First-principles data

Task: estimate the r²SCAN+rVV10 result for BaGe(BO3)2 (R-3c, no. 167).
Answer: formation energy -2.62 eV per atom

Task: estimate the r²SCAN+rVV10 result for the CrAlSb2(141) surface (Imm2, no. 44).
Answer: surface energy 0.84 J/m²

Task: estimate the r²SCAN+U result for TiV2O4(OH)2 (Pnma, no. 62).
Answer: bulk modulus 112 GPa

Task: estimate the r²SCAN+rVV10 result for K2Ba5S2 (P-3m1, no. 164).
Answer: volume 52.9 Å³ per atom

Task: estimate the r²SCAN result for the NiPtBe2(210) surface (Fm-3m, no. 225) (spin-unpolarized).
Answer: work function 4.71 eV

Task: estimate the r²SCAN+rVV10 result for SnO2 (Pnma, no. 62).
Answer: bulk modulus 152 GPa
Experiment gives SnO2 (P42/mnm) a bulk modulus of 203 GPa (polycrystal, 293 K, adiabatic).

Task: estimate the r²SCAN+rVV10 result for KGe5P7 (P2/m, no. 10).
Answer: formation energy -0.11 eV per atom

Q: What does HSE06 give for Ba3Ge4Te (Pnma, no. 62)?
A: The calculated band gap is 1.59 eV.

Q: What does r²SCAN+rVV10 give for the K2TeOF4(010) surface (Cmcm, no. 63)?
A: The ionization potential is 5.68 eV.

Q: What does r²SCAN+rVV10 give for Sr5Nb2O10 (P1, no. 1)?
A: The volume is 14.8 Å³ per atom.

Task: estimate the r²SCAN result for BeGa2N2 (Cm, no. 8).
Answer: volume 11.3 Å³ per atom

Task: estimate the r²SCAN+rVV10 result for Na2ThN2 (P-3m1, no. 164).
Answer: net magnetic moment 0.00 μB per atom

Task: estimate the r²SCAN+rVV10 result for Zn2AsCl (I-42d, no. 122).
Answer: formation energy -0.61 eV per atom

Task: estimate the r²SCAN result for ordered ZnTe0.125Se0.875 (F-43m, no. 216).
Answer: formation energy -0.80 eV per atom

Task: estimate the r²SCAN result for the NiAs-type VP(10-12) surface.
Answer: surface energy 1.82 J/m²

Q: What does r²SCAN give for Gd3ScO6 (Cmc21, no. 36)?
A: The volume is 14.1 Å³ per atom.